DFT results

alpha-quartz silicon dioxide, nearest-neighbor V_Si–Zr_Si pair, spin-polarized, total moment 0 μB at charge state 0 and 1 μB at charge state -1 / DD-r2SCAN (remark: a lower electronic state was found; the carrier changes its orbital on the way; one vibration describes it poorly; such barriers missed their lab check, and real ones can be far lower) / height of the crossing point above the initial-state minimum in the configuration coordinate diagram, hole capture at q = -1: 0.12 eV / hole capture barrier from Marcus theory (initial charge state -1): 0.03 eV